surface reaction SiH2Br2_ads → SiH2Br_ads + Br_ads on single-crystal W(110)
functional: rev-vdW-DF2
remark: not checked against measurements
reaction energy E_rxn, non-interacting separate adsorbates: -1.00 eV

amorphous GaZnO_x (Ga/Zn = 1/2), O atom (bonded to 1 Ga and 3 Zn; 3.30 Å from the defect) at interstitial H (charge -1; as a hydroxyl; nearest metals Ga at 2.3 Å, Ga at 2.5 Å, Ga at 2.6 Å, Zn at 3.1 Å and Zn at 3.1 Å)
functional: r2SCAN meta-GGA
remark: such values missed their lab check; a learned potential made the glass; metals trap two of the electrons, and in HSE06 such forms are almost never as stable as charge +1
C_Q (e²qQ/h) of ¹⁷O: 3.08 MHz
EFG asymmetry parameter η: 0.47

Si, magnesium at a substitutional site, in its lowest form at each charge
functional: HSE06 hybrid DFT
remark: the spin is unsure
elastic dipole P at charge +1, Fermi level at the valence band maximum, with P_ij = P δ_ij (positive for expansion of the host): 7.7 eV

beta-Si3N4, carbon dopant on a nitrogen site adjacent to interstitial oxygen, in its lowest form at each charge
functional: r2SCAN meta-GGA
remark: not checked against measurements
relaxation volume ΔV_rel of the 0 charge state: 5.0 Å^3

NH2 adsorbed on Ir(111) precovered with 3.1 acac per nm², 1.61 nm² cell, acac: acetylacetonate
functional: rev-vdW-DF2
remark: this method missed its lab check on clean surfaces; the layer rearranges into a lower form than its reference; the layer has a lower arrangement that the search missed; the search may have missed a lower arrangement of the layer
formation energy with NH3(g) and H2(g) as reference states: 0.27 eV

Si-F bond breaking on halogen-etched silicon with H2O as the attacking species (SiH2(SiH3)-F cluster, aq.), 3 further explicit waters, in pure water, associative path
functional: PBE0-D3(BJ)/SMD//B3LYP-D4
remark: this method missed its lab check
Gibbs free energy barrier at 25 °C (largest rise from the reactants or any preceding minimum): 60.1 kJ/mol
log10 of the Eyring rate constant per bond (s⁻¹) in pure water at 25 °C: 2.3

elementary step SiBr2N(CH3)2* + * → SiBrN(CH3)2* + Br* on TaSi2(10-12) with Si termination
functional: RPBE//rev-vdW-DF2
transition-state energy relative to the adsorbed reactant: 0.33 eV

electron-induced dipolar dissociation of gaseous Ru(OAc)3 into Ru(OAc)2⁺ and OAc⁻
functional: PBE0-D3(BJ)//ωB97X-D3(BJ)
remark: not checked against measurements
E_th (thermochemical, 0 K): 7.90 eV

*CH3C(O)2CHC(CH3)O + *O → *CH3C(O)2CHC(CH2)O + *OH on Ru(10-11)
functional: optB88-vdW//rev-vdW-DF2
remark: not checked against measurements
reaction energy E_rxn, non-interacting separate adsorbates: 0.10 eV

HfSiO4 in I41/amd, no. 141, oxygen divacancy, charge -3, spin 1/2, about C1 symmetry, nucleus: Si with 4 O at 1.59 to 1.64 Å, 3.21 Å from the atom with the most spin
functional: DD-PBE0 on HSE06 geometries
remark: the isotropic part lacks core polarization
²⁹Si isotropic hyperfine coupling constant: -21.0 MHz
²⁹Si anisotropic HFCC A_aniso (A∥ = A_iso + 2A_aniso): -1.29 MHz

interstitial H in amorphous In-Ga oxide (In:Ga = 2:1), mean over sites
functional: r2SCAN + transition-state theory
remark: a learned potential made the glass; not checked against measurements
common logarithm of the proton jump frequency in s⁻¹ from one O to another over the lowest barrier, charge state +1, at 100 °C: 4.8
common logarithm of the proton jump frequency in s⁻¹ from one O to another over the lowest barrier, charge state +1, at 250 °C: 7.1
common logarithm of the proton jump frequency in s⁻¹ from one O to another over the lowest barrier, charge state +1, at 400 °C: 8.4

reaction RuCl4(g) + SiH3N(CH3)2(g) → Ru(N(CH3)2)Cl3(g) + SiH3Cl(g) (ligand exchange)
functional: transition-state theory with Eckart tunneling on PBE0-D3(BJ)//ωB97X-D3(BJ) (ωB97X-V for some structures)
remark: not checked against measurements; a ground state's spin is unsure; overstated, as the saddle lies below the reactants
base-10 logarithm of the limiting high-pressure rate constant k_∞ in cm³ molecule⁻¹ s⁻¹ at 100 °C: -11.5
base-10 logarithm of the limiting high-pressure rate constant k_∞ in cm³ molecule⁻¹ s⁻¹ at 200 °C: -12.4
base-10 logarithm of the limiting high-pressure rate constant k_∞ in cm³ molecule⁻¹ s⁻¹ at 300 °C: -12.9
base-10 logarithm of the limiting high-pressure rate constant k_∞ in cm³ molecule⁻¹ s⁻¹ at 400 °C: -13.3